Computed values

Compound, Symmetry, System, Method, Remark, Result
[Ti(H₂PO₄)(OH)(H₂O)₄]⁺ cation in water, -, "octahedral, doublet, ligand bound by 1 phosphoryl O, protonated at phosphoryl O ×2; ligand, in any protonation state: phosphate", ωB97M-V/SMD//B3LYP-D4 with no outer waters, -, Ti IAO atomic charge 1.38 e; Σq_IAO over the H₂PO₄ ligand -0.62 e; IAO charge on the hydroxide ligand -0.39 e; mean IAO charge of the aqua ligands 0.16 e; most positive IAO partial charge among the hydrogen atoms 0.441 e; Nα − Nβ on Ti 0.99
amorphous In-Ga-Zn oxide (In:Ga:Zn = 3:1:1), -, "O atom (bonded to 3 In and 1 Zn; 2.63 Å from the defect) at an O vacancy holding two H (charge 0; as two H on metals; the missing O was bonded to 3 In and 1 Zn; nearest metals In at 2.1 Å, In at 2.1 Å, Zn at 2.3 Å, In at 2.5 Å and Zn at 2.9 Å)", r2SCAN meta-GGA, not checked against measurements; a learned potential made the glass; with the core hole its sign may differ, initial-state O 1s core-level binding energy shift relative to the O average in the defect-free film 0.49 eV; defect-induced initial-state shift in the O 1s binding energy of the same atom -0.03 eV
silicon carbide, "F4̄3m, cubic", "iron on the silicon sublattice at the Si-core 90° Shockley partial dislocation, Burgers vector 1/6⟨112⟩, line along ⟨110⟩, glide plane (111), core structure: glide set, with the double-period reconstruction, one defect per 12.3 Å of line", r2SCAN meta-GGA, -, "nearest-neighbor distance of Fe at the dislocation core, charge state 0 1.91 Å; Löwdin charge on Fe at the dislocation core in charge state 0 1.15 e; m_Hirshfeld(Fe) at the dislocation core, q = 0 3.20 Bohr magnetons; lowest-energy site to core center distance (q = 0) 0.8 Å; percentage excess in Voronoi volume, in the pristine core, at its preferred site in charge state 0 11.7 %"
near-interface N_Si in the SiO₂/Si(001) system, -, "depth 1.5 Å in Si (interface 2), 2 O + 2 Si coordination", HSE06 hybrid DFT, one site in one model; one charge is only metastable; a nearby site is lower; a lower state of another sort isn't counted; this method missed its lab check, "trap energy ET − EV for the -2/-3 transition, referenced to the Si valence band 1.44 eV; CTL (-2/-3) depth below the Si CBM -0.32 eV; ε(-2/-3) − E_VBM, a-SiO₂ 5.30 eV; CTL (-2/-3) depth below the a-SiO₂ CBM 2.17 eV"
non-crystalline Ga-Zn oxide of metal composition Ga:Zn = 5:1, -, "O atom (bonded to 2 Ga and 1 Zn; 3.28 Å from the defect) (the lower in coupling of 2 such) at an O vacancy (charge +2; the missing O was bonded to 3 Ga and 1 Zn; nearest metals Ga at 1.9 Å, Ga at 2.3 Å, Zn at 2.5 Å, Ga at 2.8 Å and Ga at 3.0 Å)", LAK on r2SCAN geometries, such values missed their lab check; a learned potential made the glass; includes a lasting rearrangement of the glass, ¹⁷O C_Q 4.79 MHz
iridium, "Fm3̄m, cubic", "cleavage fracture on a (111) plane decorated with Ga_Ir substitutional defects, 1 Ga per 4 primitive in-plane unit cells (planar density 3.91 × 10¹⁴ cm⁻²), electrically neutral cell, fracture plane between layers initially 2.22 Å apart", r2SCAN+rVV10 on r2SCAN geometries, not checked against measurements, "change in the work of rigid separation from the pure host value, per gallium atom -0.51 eV; maximum traction under rigid separation (estimated at the r2SCAN peak-traction opening) 41.8 GPa; relative shift of the maximum traction from the pure-crystal value, estimated at the opening of maximum traction in r2SCAN -7.3 %"
decomposition of SiH₂I₂* to SiH₂I* + I* over silicon-terminated tetragonal WSi₂(112) with preadsorbed chlorine (8.0 atoms/nm²), -, slab area 1.24 × 10⁻¹⁴ cm² per cell, harmonic transition-state theory on r2SCAN+rVV10//rev-vdW-DF2, "the same calculation in rev-vdW-DF2 missed its lab check on clean surfaces' barriers; the surface itself rearranges; the layer rearranges into a lower form than its reference; the layer has a lower arrangement that the search missed; counts from the reactant's rearranged layer; the top may be too high, as its layer is in a higher form than the reactant's; may include a further rebuilding of the surface; no saddle, and the path may rise further", log10 of the forward rate constant in s⁻¹ at 200 °C -17.4; log10 of the forward rate constant in s⁻¹ at 300 °C -12.2; log10 of the forward rate constant in s⁻¹ at 400 °C -8.6
Mo(N(CH₃)₂)4 adsorbed on the (321) face of molybdenum precovered with 10.8 oxygen atoms per square nanometre, -, slab area 1.67 × 10⁻¹⁴ cm² per cell, RPBE//rev-vdW-DF2, "the same calculation in rev-vdW-DF2 missed its lab check on clean surfaces; the layer rearranges into a higher form than its reference, and a lower one may exist; an adsorbed state may be short-lived", adsorption energy difference from the bare surface (positive if weaker) 1.03 eV
amorphous In-Zn oxide (In:Zn = 2:1), -, "In atom (bonded to 6 O; 3.67 Å from the defect) at interstitial H (charge +1; as a hydroxyl; nearest metals In at 2.6 Å, In at 2.7 Å, In at 2.8 Å, In at 2.9 Å and In at 3.0 Å)", LAK on r2SCAN geometries, "such values missed their lab check, which had only other elements; a learned potential made the glass", QCC C_Q for In-115 276 MHz
monoclinic hafnium oxide, "P2₁/c, monoclinic", "Sn_Hf-Ti_Hf, charge -1, spin 1/2, about C1 symmetry, nucleus: Sn with 6 O at 2.02 to 2.20 Å, part of the defect, 3.18 Å from the atom with the most spin", PBEsol on HSE06 geometries, -, Voronoi atomic spin population ρ 0.027 electrons
reaction of Zr(OH)₂Cl₂ with H₂O to form Zr(OH)₃Cl and HCl in the gas phase, -, -, transition-state theory with Eckart tunneling on r2SCAN-D4//ωB97X-D3(BJ), the same calculation in ωB97M-V missed its lab check on rates, log₁₀ of the second-order rate constant (cm³ molecule⁻¹ s⁻¹) in the infinite-pressure limit at 100 °C -15.3; log₁₀ of the second-order rate constant (cm³ molecule⁻¹ s⁻¹) in the infinite-pressure limit at 200 °C -14.8; log₁₀ of the second-order rate constant (cm³ molecule⁻¹ s⁻¹) in the infinite-pressure limit at 300 °C -14.5; log₁₀ of the second-order rate constant (cm³ molecule⁻¹ s⁻¹) in the infinite-pressure limit at 400 °C -14.2
a-InGaZnO₄ at a low density of 4.75 g/cm³, -, "O atom (bonded to 2 In and 2 Zn; 3.32 Å from the defect) at an O vacancy (charge +2; the missing O was bonded to 3 In and 1 Ga; nearest metals In at 2.0 Å, In at 2.2 Å, Ga at 2.4 Å, In at 2.8 Å and Zn at 3.6 Å)", r2SCAN meta-GGA, "not checked against measurements; a learned potential made the glass; includes a lasting rearrangement of the glass; without the cell's charged background, about 0.2 eV higher per unit of positive charge; with the core hole its sign may differ", initial-state O 1s core-level binding energy shift relative to the O average in the defect-free film 0.43 eV; defect-induced initial-state shift in the O 1s binding energy of the same atom 0.25 eV
amorphous Ga₂O₃ (a-Ga₂O₃), -, "Ga atom (bonded to 5 O at 1.86 to 2.08 Å), melt-quench model no. 7, without defects", r2SCAN with semicore states, such values missed their lab check; a learned potential made the glass, ⁷¹Ga quadrupolar coupling constant C_Q -21.9 MHz
platinum interstitial in amorphous TaB₂, -, "geometry-optimized from the largest cavities, site average", r2SCAN meta-GGA, a learned potential made the glass, q_Bader(Pt) at the lowest-barrier saddle point -0.90 e; Bader volume of Pt at the saddle point of the lowest-barrier hop 17.8 Å3; on-site magnetic moment of platinum at the saddle point of the lowest-activation-energy hop 0 Bohr magnetons; first-neighbor distance of Pt at the saddle of the hop with the lowest activation energy 2.05 Å
F- and NH-containing amorphous Si₃N₄ after atomic rearrangement, -, "one impact of a neutral 25 eV Br atom, normal-incidence trajectory, lateral offset 1.77 Å from H (0.7 Å above top) and 1.30 Å from N (at top), T = 0 K, depths from the top host atom (positive into the slab)", r2SCAN molecular dynamics, "one trajectory, not a mean; a learned potential made the glass", projectile's kinetic energy 1.2 fs into the simulation 25.15 eV; projectile's kinetic energy 9.2 fs into the simulation 25.30 eV; projectile's kinetic energy 17.3 fs into the simulation 25.20 eV; projectile's kinetic energy 25.4 fs into the simulation 23.29 eV; projectile's kinetic energy 35.1 fs into the simulation 17.85 eV; projectile's kinetic energy 46 fs into the simulation 9.29 eV
"aqueous conversion of [BaF(H2O)7]⁺ (distorted dodecahedral, singlet) to [BaF(H2O)6]⁺ (pentagonal bipyramidal, singlet)", -, balanced with H2O(l), PBE0-D3(BJ)/SMD//B3LYP-D4 with no outer waters, not checked against measurements, standard free energy change ΔG° at 25 °C -8.0 kJ mol⁻¹
bare Ru(0001), -, "band of the antisymmetric C-H stretch of CH3 bonded to N (10 modes per cell) at the reacting site after the step Ti(NMe2)4 → Ti(NMe2)3* + NMe2*, 1.0 nm² cell", r2SCAN+rVV10, such values missed their lab check in r2SCAN+rVV10; the product may have lower forms, harmonic wavenumber of the lowest mode in the band 2944 cm^-1; maximum harmonic wavenumber among the band's modes 3037 cm^-1
the reaction 1/2 [Cu(Me-amd)]2(g) → Cu(s) + 1/2 HMe-amd(g) + 1/2 CH3CHNCH3(g) + 1/2 HCN(g), -, "HMe-amd: N,N'-dimethylacetamidine, Me-amd: N,N'-dimethylacetamidinate", ωB97M(2) with measured sublimation enthalpies, the same calculation in ωB97M-V missed its lab check, reaction enthalpy at 298 K 0.53 eV
first transition state in the aqueous cleavage of the Y-O bond of Y(OH)2(H2O)-OSi(OH)3 (a cluster model of a silicate of Y) by H2O2 (keeping its O-O bond), -, "3 further explicit waters, etchant at 1 mol/L, a path on which the metal first binds the new group; at this point: Y-O forms and H transfer", ωB97M-V/SMD//B3LYP-D4, -, Wiberg bond order between the central Y and the leaving O 0.48; central Y atomic charge (IAO) 1.38 e; IAO partial charge of the leaving oxygen atom -1.01 e; WBI of the forming Y–O bond 0.22
"breaking of the V-O bond in a cluster model of V₂O₅, VO(OH)₂-OVO(OH)₂, on reaction with F⁻ in the aqueous phase", -, "3 additional explicit H₂O, etchant at 1 mol L⁻¹, path starting with binding of the new group at the metal center", PBE0-D3(BJ)/SMD//B3LYP-D4, "this method missed its lab check; a structure keeps a stray imaginary mode; includes the metal's uptake of water; the metal may hold too few waters; forms with a further bridge, which can be much lower, were left out", "reactant-complex free energy at 25 °C, referenced to the free reactants -13.9 kJ mol⁻¹"
α-cristobalite SiO₂(101) with a single-silanol density of 4.9 nm⁻², -, "band of the O-H stretch of weakly hydrogen-bonded OH bonded to Si (the higher in wavenumber of 2 such; one mode per cell) at the reacting site before the step O-HfI3* + NH3 → O-HfI2(NH2)* + HI (earlier: HfI4 binds at O-H and loses I as HI), computational cell 1.6 nm² in area", r2SCAN+rVV10, -, mean length of the bonds involved in the stretch 0.963 Å; Cartesian IFC between the bonded atoms in the bond direction 49.4 eV/Å²; hydrogen-bonded H···O separation 2.49 Å
amorphous In-Ga-Zn oxide (In:Ga:Zn = 4:2:3), -, "In atom (bonded to 6 O; 3.96 Å from the defect) at an O vacancy with one H 3.5 Å away (charge -1; as H on metal; the missing O was bonded to 3 In and 1 Zn; the metals nearest to the vacant site are In at 1.9 Å, In at 2.2 Å, In at 2.2 Å, In at 2.4 Å and Zn at 2.9 Å)", r2SCAN meta-GGA, "such values missed their lab check, which had only other elements; a learned potential made the glass; it may ionize in a larger cell; metals trap two of the electrons, and in HSE06 such forms are almost never as stable as charge +1", QCC C_Q for In-115 222 MHz; ηQ 0.76
diamond-cubic Ge, Fd-3m, "S on Ge's site next to Sn on Ge's site, net spin 0 μB at charge +2 and 1 μB at charge +1", HISS, such values missed their lab check, "Eem for electron capture at q = +2 (vertical, if radiative) 0.49 eV; vertical photoionisation energy for electron release from charge state +1 0.57 eV; vertical luminescence energy for valence-band hole capture, initial defect charge +1 0.50 eV; vertical excitation energy from the VBM to the defect level, initial charge state +2 0.57 eV"
bare TiN(100) surface, -, "Cl atom (bonded to Ti of the surface) of the adsorbed product of the step WCl5 → WCl4* + Cl*, 0.86 nm⁻² coverage", RPBE ΔSCF on r2SCAN+rVV10 geometries, "its lab check passed, but had no case like this; may be in another magnetic state; the product may have lower forms", "EB(Cl 2p3/2) (EF = 0, calibrated to one experimental line) 197.86 eV"